DFT results

According to PBE, Hf₄ZnCa₂SnO₁₂ (#71) (remark: doubtful: it includes the strain energy of another functional's geometry) has an enthalpy of mixing ΔH_mix from the Im3̄ end members SnZn₃Hf₄O₁₂ and SnCa₃Hf₄O₁₂ of -0.828 meV/atom. According to LAK, a neutral hydrogen interstitial in hcp copper (relative to the pure elements, supercell of 36 atoms) (remark: doubtful: it includes the strain energy of another functional's geometry) has an energy of formation of 0.62 eV. At the LDA level, a freestanding sheet of Sn₂SSe₃ (#7) (2-layer stack) shows a theoretical Eg^dir of 0.781 eV. According to LDA, a sheet of Bi2SbGaTe6 (Cm) (1 layer) has an EA of 5.02 eV. According to vdW-DF-cx, the (001) surface of rock-salt PbTe (Fm-3m) (16.1 Å film) (remark: doubtful: it includes the strain energy of another functional's geometry) has a surface formation energy of 0.37 J m-2. At the PBE level, the (010) surface of Ta2AsP (Imm2) (5.1 Å film) shows a workfunction of 4.52 eV. When MgSiN2 (Pna21) is measured, the band gap is 5.6 eV (X-ray emission and absorption). According to PBEsol, magnesium silicon nitride (MgSiN₂) (#156) has a theoretical largest Eg near the Fermi energy of 1.531 eV and a theoretical gap between the highest occupied and lowest unoccupied levels of 1.531 eV. At the PBE+D3(BJ) level, the (001) surface plane of rock-salt lutetium(III) nitride (slab thickness = 14.3 Å) shows an EA of 3.13 eV. At the SevenNet-l3i5 (machine-learned potential) level, CoCu2 (I4/mmm) shows a formation enthalpy of 0.10 eV/atom. At the HSE06@PBE level, AlInAsSb (#31) shows a theoretical Eg of 0.81 eV. At the r²SCAN level, orthorhombic zinc silicon nitride (remark: doubtful: it includes the strain energy of another functional's geometry) shows a formation enthalpy of -0.93 eV/atom. At the PBEsol level, Ge₃Sn₂SiN₈ (#5) shows a crystal density of 5.839 g/cc, a ⟨dNN⟩ of 1.839 Å, an a-axis lattice constant of 9.884 Å, a b-axis lattice constant of 6.904 Å, a c-axis lattice parameter of 7.001 Å and a β angle of the conventional unit cell of 134.9 deg.